crystal & system & functional & remark & result \\
\hline
amorphous gallium-zinc oxide (2:1 Ga:Zn) & Ga atom (bonded to 4 O; 3.91 Å from the defect) at an O vacancy (charge 0; the missing O was bonded to 3 Ga; nearest metals Ga at 1.3 Å, Ga at 1.8 Å, Ga at 2.9 Å, Zn at 3.4 Å and Ga at 3.5 Å) & r²SCAN & such values missed their lab check; a learned potential made the glass; includes a lasting rearrangement of the glass; the sign means little, as η is near 1 & quadrupole coupling C_Q of ⁷¹Ga 10.0 MHz; field-gradient asymmetry η 0.98 \\
amorphous gallium-zinc oxide (5:1 Ga:Zn) & Ga atom (bonded to 5 O; 3.31 Å from the defect) at an O vacancy with one H 3.9 Å away (charge -1; as H on metal; the missing O was bonded to 2 Ga and 2 Zn; the metals nearest to the vacant site are Ga at 1.4 Å, Ga at 1.7 Å, Ga at 2.1 Å, Ga at 3.0 Å and Ga at 3.6 Å) & LAK on r²SCAN geometries & such values missed their lab check; a learned potential made the glass; metals trap two of the electrons & quadrupole coupling C_Q of ⁷¹Ga -31.0 MHz \\
amorphous indium-gallium oxide (1:2 In:Ga) & Ga atom (bonded to 4 O at 1.79 to 1.93 Å), quenched structure 3, no defects & LAK on r²SCAN geometries & such values missed their lab check; a learned potential made the glass & quadrupole coupling C_Q of ⁷¹Ga 30.8 MHz \\
Ga$_2$O$_3$ in the amorphous state & Ga atom (bonded to 5 O; 2.50 Å from the defect) at an O vacancy with one H 3.0 Å away (charge -1; as H on metal; the missing O was bonded to 3 Ga; the metals nearest to the vacant site are Ga at 1.0 Å, Ga at 1.8 Å, Ga at 2.5 Å, Ga at 3.0 Å and Ga at 3.2 Å) & r²SCAN & such values missed their lab check; a learned potential made the glass; metals trap two of the electrons; includes a lasting rearrangement of the glass & quadrupole coupling C_Q of ⁷¹Ga -12.9 MHz; field-gradient asymmetry η 0.32 \\